Within r2SCAN+rVV10, a surface O atom (bonded to Si, and to Mo of the adsorbate; 0.3 Å below the adsorbate-free surface's top heavy atom) beside the adsorbed product of the step O-Mo(NMe2)3* → O-MoH(NMe2)2* + MeN=CH2 (earlier: Mo(NMe2)4 binds at O-H and loses NMe2 as HNMe2) on OH-terminated α-cristobalite SiO2(101) bearing 4.9 single Si–OH groups per square nanometer (at a coverage of 0.61/nm²) (remark: not fully relaxed in its magnetic state; the product may have lower forms) is found to have a d(O–Si) of 1.61 Å and an O(surface)-Mo(adsorbate) bond distance of 1.90 Å.